Computed values

formula & symmetry & system & observed & functional & remark & result \\
\hline
monoclinic stannous iodide & C2/m & - & - & LDA & - & lowest optical phonon at the zone centre (negative if imaginary) 23.93 cm⁻¹ \\
rhombohedral CdAl$_{4}$Sb$_{4}$S & R3m & - & - & HISS & - & lowest optical phonon at the zone centre (negative if imaginary) 36.78 cm⁻¹ \\
monoclinic SrTaP$_{2}$O$_{8}$ & C2/m & in the SrVP$_{2}$O$_{8}$ lattice & - & PBEsol & - & lowest optical phonon at the zone centre (negative if imaginary) -48.37 cm⁻¹ \\
rhombohedral Pt$_{4}$S$_{7}$Te & R3m & - & - & HSE06 & - & lowest optical phonon at the zone centre (negative if imaginary) 86.41 cm⁻¹ \\
rhombohedral KNaSn$_{2}$Cl$_{6}$ & R3 & - & - & PBEsol & - & lowest optical phonon at the zone centre (negative if imaginary) 50.48 cm⁻¹; mean electronic relative permittivity 3.784; long-wavelength refractive index (mean over directions) 1.945; birefringence (extraordinary less ordinary index) -0.015 \\
trigonal Ge$_{2}$S$_{3}$Te & P3m1 & - & - & rVV10 & - & lowest optical phonon at the zone centre (negative if imaginary) 20.69 cm⁻¹ \\
hexagonal Nb$_{4}$AlSiN$_{2}$ & P$\bar{6}$m2 & - & - & PBEsol & - & lowest optical phonon at the zone centre (negative if imaginary) 85.78 cm⁻¹; resistivity from phonons at 300 K (in the basal plane) 42.68 μΩ cm; resistivity from phonons at 300 K (along c) 243.8 μΩ cm; electron-phonon coupling constant λ 0.511; electrons' mean free path at 300 K 3.814 nm \\
rhombohedral strontium diiodide & R$\bar{3}$m & - & - & LDA & - & lowest optical phonon at the zone centre (negative if imaginary) 73.89 cm⁻¹ \\
tetragonal MgIn$_{2}$GeN$_{4}$ & I$\bar{4}$2m & -1.5% isotropic strain within the (100) plane & - & PET-OMAD-S (machine-learned potential) & - & lowest optical phonon at the zone centre (negative if imaginary) 134.2 cm⁻¹ \\
tetragonal Fe$_{2}$CoZn & P4mm & - & - & PET-OMat-S (machine-learned potential) & doubtful: it relaxed to a cell whose proportions differ from the given one's by over 8% & lowest optical phonon at the zone centre (negative if imaginary) 169.2 cm⁻¹ \\
hexagonal NbAu$_{2}$ & P6/mmm & under 4 GPa & - & PET-OMAD-S (machine-learned potential) & - & lowest optical phonon at the zone centre (negative if imaginary) 46.18 cm⁻¹ \\
layered perovskite strontium pyroniobate & Cmc2$_{1}$ & - & refractive index = 2.16 (at 589 nm, middle principal value) & r²SCAN & - & lowest optical phonon at the zone centre (negative if imaginary) 49.12 cm⁻¹; mean electronic relative permittivity 4.357; long-wavelength refractive index (mean over directions) 2.087 \\